formula, symmetry, case, functional, formation energy [eV per atom]
NiCu4P2, Ibam, -, r²SCAN+rVV10, -0.14
Lu2ZnO4, "Pnma, no. 62", -, DFT-r2SCAN, -3.18
BAs, P63/mmc, no spin, r²SCAN+rVV10, 0.33
ScMgNi5, "P4/nmm, no. 129", -, DFT-r2SCAN, -0.15